{"compound": "Mg3 O4 Zn1", "space_group": "Pm-3m", "method": "r2SCAN meta-GGA", "ion-clamped dielectric constant": 3.43, "lowest optical phonon frequency at Γ [cm⁻¹]": 189, "maximum zone-center phonon frequency with LO-TO splitting [cm⁻¹]": 675}
{"compound": "Bi2 Mg1 O6 Ti1", "space_group": "R3", "method": "HSE06 hybrid DFT", "ion-clamped dielectric constant": 5.26, "lowest optical phonon frequency at Γ [cm⁻¹]": 75, "maximum zone-center phonon frequency with LO-TO splitting [cm⁻¹]": 727}
{"compound": "O13 Ta2 Ti4", "space_group": "C2/c", "method": "r2SCANh", "ion-clamped dielectric constant": 5.65, "lowest optical phonon frequency at Γ [cm⁻¹]": 49, "maximum zone-center phonon frequency with LO-TO splitting [cm⁻¹]": 1004}
{"compound": "S2 Se1", "space_group": "P-3m1", "method": "HSE06+D3", "ion-clamped dielectric constant": 19.77, "lowest optical phonon frequency at Γ [cm⁻¹]": -141, "maximum zone-center phonon frequency with LO-TO splitting [cm⁻¹]": 371}
{"compound": "Cs2 F9 Ge3 Tl1", "space_group": "P1", "method": "r2SCAN meta-GGA", "ion-clamped dielectric constant": 2.53, "lowest optical phonon frequency at Γ [cm⁻¹]": 28, "maximum zone-center phonon frequency with LO-TO splitting [cm⁻¹]": 582, "average polar-mode frequency ⟨ω⟩ [cm⁻¹]": 44}
{"compound": "S1 Se3 Zn4", "space_group": "P-43m", "method": "r2SCANh", "ion-clamped dielectric constant": 5.82, "lowest optical phonon frequency at Γ [cm⁻¹]": 76, "maximum zone-center phonon frequency with LO-TO splitting [cm⁻¹]": 309}
{"compound": "Mo1 O6 W1", "space_group": "P-1", "method": "r2SCAN meta-GGA", "ion-clamped dielectric constant": 5.40, "lowest optical phonon frequency at Γ [cm⁻¹]": 54, "maximum zone-center phonon frequency with LO-TO splitting [cm⁻¹]": 1050, "average polar-mode frequency ⟨ω⟩ [cm⁻¹]": 167}
{"compound": "Bi1 Na1 Se2", "space_group": "R-3m", "method": "r2SCAN meta-GGA", "ion-clamped dielectric constant": 9.19, "lowest optical phonon frequency at Γ [cm⁻¹]": 65, "maximum zone-center phonon frequency with LO-TO splitting [cm⁻¹]": 200, "average polar-mode frequency ⟨ω⟩ [cm⁻¹]": 69}